formula & system & functional & result \\
\hline
I + Re system (two neutral atoms in free space) & in the lowest electronic state located & scalar-relativistic r2SCAN & HOMO energy at 0.9 Å -4.59 eV; HOMO energy at 1 Å -4.79 eV; HOMO energy at 1.1 Å -4.68 eV; HOMO energy at 1.2 Å -4.58 eV; HOMO energy at 1.3 Å -4.15 eV; HOMO energy at 1.4 Å -4.58 eV \\
Be + Nb system (two neutral atoms in free space) & in the lowest electronic state located & scalar-relativistic r2SCAN & HOMO energy at 0.35 Å -3.72 eV; HOMO energy at 0.4 Å -3.20 eV; HOMO energy at 0.45 Å -4.53 eV; HOMO energy at 0.5 Å -4.55 eV; HOMO energy at 0.6 Å -3.98 eV; HOMO energy at 0.7 Å -3.73 eV \\
Kr + W system (two neutral atoms in free space) & in the lowest electronic state located & scalar-relativistic r2SCAN & HOMO energy at 1.4 Å -4.17 eV; HOMO energy at 1.5 Å -4.14 eV; HOMO energy at 1.6 Å -4.17 eV; HOMO energy at 1.8 Å -3.94 eV; HOMO energy at 2 Å -3.71 eV; HOMO energy at 2.2 Å -3.07 eV \\
an isolated pair of neutral Ne and W atoms & lowest electronic state found & scalar-relativistic r2SCAN & HOMO energy at 0.6 Å -3.55 eV; HOMO energy at 0.7 Å -4.16 eV; HOMO energy at 0.8 Å -4.49 eV; HOMO energy at 0.9 Å -4.50 eV; HOMO energy at 1 Å -3.79 eV; HOMO energy at 1.1 Å -3.39 eV \\